DFT results

When trigonal CoNiSbI (P3m1) is calculated with DFT-PBEsol, the formation energy from the elements is 0.0 eV/atom. When monoclinic lithium metathiogermanate (Li2GeS3) (Cc) is calculated with DFT-PBEsol, the formation energy from the elements is -0.9 eV/atom. When monoclinic titanium orthosilicate (TiSiO4) (P2) is calculated with DFT (LDA) (remark: doubtful: it includes the strain energy of another functional's geometry), the formation energy from the elements is -3.1 eV/atom. We ran DFT-PBE on trigonal Hf2SnO6 (P-3m1) (remark: doubtful: it includes the strain energy of another functional's geometry) and found that its formation energy from the elements is -2.7 eV/atom. We ran SCAN on Ti3SiC4 (P-43m) (remark: doubtful: it includes the strain energy of another functional's geometry) and found that its formation energy from the elements is -0.2 eV/atom. When cubic CdSc2O4 (Fd-3m) is calculated with MACE-MPA-0 (machine-learned potential), the formation energy from the elements is -3.0 eV/atom. We ran DFT-PBE on cubic LiMn2S4 (Fd-3m) and found that its formation energy from the elements is -0.8 eV/atom. When orthorhombic silver sulfide bromide (Ag3SBr) (Fmm2) is calculated with optB88-vdW (remark: doubtful: it includes the strain energy of another functional's geometry), the formation energy from the elements is -0.2 eV/atom. When Pb6PAs3 (R-3m) is calculated with PET-MAD-S 1.6 (machine-learned potential), the formation energy from the elements is 0.2 eV/atom. We ran DFT (r2SCAN) on monoclinic Bi4GaAlSb6 (Pm) and found that its formation energy from the elements is 0.0 eV/atom. When cubic LuYOsCu (F-43m) is calculated with PET-MAD-S 1.6 (machine-learned potential), the formation energy from the elements is -0.3 eV/atom. We ran PBE+U on orthorhombic NaSrNi2F7 (Imma) and found that its formation energy from the elements is -3.0 eV/atom. When hexagonal Ga3Ge (P63/mmc) is calculated with DFT-PBEsol (remark: doubtful: it includes the strain energy of another functional's geometry), the formation energy from the elements is 0.1 eV/atom. When MoSiC2 (P3m1) is calculated with DFT (LDA) (remark: doubtful: it includes the strain energy of another functional's geometry), the formation energy from the elements is 0.2 eV/atom. When cubic lead zirconate (Pm-3m) (started as Pmmm) is calculated with DFT (r2SCAN) (remark: doubtful: it includes the strain energy of another functional's geometry), the formation energy from the elements is -2.7 eV/atom. When hexagonal VWSe4 (P-6m2) is calculated with DFT-PBE (remark: doubtful: it includes the strain energy of another functional's geometry), the formation energy from the elements is -0.6 eV/atom. We ran MACE-MPA-0 (machine-learned potential) on tetragonal HfTaN2 (P4/mmm) and found that its formation energy from the elements is -1.4 eV/atom. We ran DFT-PBE on Co3Cu (P-6m2) (remark: doubtful: it includes the strain energy of another functional's geometry) and found that its formation energy from the elements is 0.1 eV/atom. We ran DFT (LDA) on rhombohedral GaSc3O6 (R3) and found that its formation energy from the elements is -3.4 eV/atom. When Li2PbPAs (P4mm) is calculated with PBE+D3(BJ) (remark: doubtful: it includes the strain energy of another functional's geometry), the formation energy from the elements is -0.1 eV/atom. When TiTaCo6 (P4/mmm) is calculated with PET-OMat-S (machine-learned potential), the formation energy from the elements is -0.3 eV/atom. We ran DFT-PBE on cubic Pb2HfTiO6 (Fm-3m) (remark: doubtful: it includes the strain energy of another functional's geometry) and found that its formation energy from the elements is -2.3 eV/atom. When WTaNbMo3 (Cmm2) is calculated with revPBE (remark: doubtful: it includes the strain energy of another functional's geometry), the formation energy from the elements is 0.0 eV/atom. We ran SCAN on a two-dimensional crystal of MgHgCl4 (remark: doubtful: it includes the strain energy of another functional's geometry) and found that its formation energy from the elements is -1.4 eV/atom.